Simulation summary

As dangling bond, backed by one As, one Ga and one In, where Se replaces the As, near the interface of Al2O3 on In0.5Ga0.5As(001) with As termination, in the In0.5Ga0.5As, 0.9 Å away from interface 1 with Al2O3, top (001) face, arsenic termination by HISS (remark: one site in one model; a metastable level in HSE06; includes a wider rearrangement of the stack; the same calculation in HSE06 missed its lab check) → trap energy ET − EV for the -1/-2 transition, with respect to the In0.5Ga0.5As valence band 0.22 eV